Computed values

[DFT-PBEsol] InGaPSb (space group P3m1), substitutional N impurity at the P site (NP) (next to 1 Ga and 3 In), 1 of 8 replaced: calculated occupied-unoccupied gap = 0.000 eV
[DFT-PBE] GeSi₅ (space group P2/m): calculated width of the largest electronic gap close to EF = 0.577 eV, calculated occupied-unoccupied gap = 0.577 eV